DFT results

crystal  system  method  remark  d_avg of the bonds involved in the stretching mode [angstrom]  Cartesian force constant of the bonded pair projected onto the bond axis [eV/Å²]  contrib. of named motion to band [%]
β-Si3N4(0001) covered with NH2 (6.0 nm⁻²) and NH (6.0 nm⁻²)  band of the C-N stretch of N bonded to C and Mo (mixed with the Mo-N stretch of N bonded to C and Mo; the higher in wavenumber of 2 such; one mode per cell) at the reacting site after the step N-H* + Mo(NtBu)2(NMe2)2 → N-Mo(NtBu)2(NMe2)* + HNMe2, 1.5 nm² surface cell  r²SCAN+rVV10  the product may have lower forms  1.437  16.5  50